Calculated properties

Calculations on Ti-site Ge in amorphous TiSi (average over sites) with PBEsol on r2SCAN geometries (remark: not checked against measurements; a learned potential made the glass; only 2 sites gave a value; sites were chosen for an easy hop of the host's atom) yield an Em into a neighbouring V_Ti of 0.32 eV.

Calculations on Ti-site Li in amorphous Ti35Al15N50 (average over sites) with RPBE on r2SCAN geometries (remark: not checked against measurements; a learned potential made the glass; only 1 site gave a value; sites were chosen for an easy hop of the host's atom) yield an Em into a neighbouring V_Ti of 0.13 eV.

With PBEsol on r2SCAN geometries, we obtain for Ti-site Au in amorphous Ti38B25N37 (average over sites) (remark: not checked against measurements; a learned potential made the glass; only 2 sites gave a value; sites were chosen for an easy hop of the host's atom) an Em into a neighbouring V_Ti of 0.68 eV.

With r2SCAN meta-GGA, we obtain for Be on Ti's site in amorphous TiSi (mean over sites) (remark: not checked against measurements; a learned potential made the glass; some hops end in hardly any well; sites were chosen for an easy hop of the host's atom) an Em into a neighbouring V_Ti of 0.28 eV.